Q: What does DFT (r2SCAN) give for a Ga atom (bonded to 4 O; 3.26 Å from the defect) at an O vacancy holding one H (charge +1; as H on metal; the missing O was bonded to 1 In and 3 Zn; nearest metals Zn at 1.8 Å, Zn at 2.0 Å, In at 2.2 Å, Zn at 2.6 Å and Ga at 3.3 Å) in amorphous InGaZnO4 (remark: not checked against measurements; a learned potential made the glass; without the cell's charged background, about 0.2 eV higher per unit of positive charge; with the core hole its sign may differ)?
A: The ΔEB(Ga 1s, initial state) with respect to the pristine-film Ga average is -0.21 eV and the initial-state Ga 1s core-level shift (CLS) from the same atom's binding energy in the pristine structure is 0.14 eV.